Simulation summary

the protactinium hafnium selenide PaHf₂Se₆ (space group C2/m, monoclinic) was studied in r2SCAN+rVV10, where its average partial charge on protactinium by Bader partitioning equals 2.04 e, its average partial charge on hafnium by Bader partitioning equals 2.07 e and its average partial charge on selenium by Bader partitioning equals -1.03 e.